DFT results

At the DFT (r2SCAN) level, O vacancy with 2 added H atoms near the amorphous HfO<sub>2</sub>/amorphous In<sub>2</sub>O<sub>3</sub> interface (5.4 Å deep in a-HfO<sub>2</sub>, measured from interface 1) (remark: one site in one model; one charge is only metastable; the passivant doesn't stay bonded at the defect; a nearby site is lower; a lower state of another sort isn't counted; the same calculation in HSE06 missed its lab check) shows an E<sub>t</sub> − E<sub>v</sub> (+4/+2), a-In<sub>2</sub>O<sub>3</sub> of 1.71 eV.